| formula | symmetry | theory | transverse elastic wave velocity in the polycrystal [km s⁻¹] | θD from elastic constants [K] |
|---|---|---|---|---|
| Cu4CrFeSn2S8 | I-4m2 | MACE-MPA-0 (machine-learned potential) | 1.897 | 233.3 |
| Fe4La4Si5Ge3 | #8 | SevenNet-0 (machine-learned potential) | 2.209 | 279.6 |
| AgAuPt7Pd2 | #8 | PET-OMat-S (machine-learned potential) | 1.575 | 211.1 |
| Zn3MgGe2Si2O12 | #1 | rigid-ion Morse (force field) | 2.951 | 428.7 |